First-principles data

formula	system	functional	remark	Bader charge of the reacting Ti atom at the transition state [e]	Bader charge of the reacting O atom at the transition state [e]	Bader charge of the reacting N atom at the transition state [e]	Bader charge of the reacting F atom at the transition state [e]
bare (110) surface of rutile TiO₂	etch step NF3(g) → 2 F (each on 1 Ti) + NF (on 1 O), with the surface's Ti-O parted (NF3 breaking its N-F bond), A = 1.15 nm² per surface cell	r²SCAN+rVV10	sensitive to the slab's thickness	2.38	-1.01	0.87	-0.53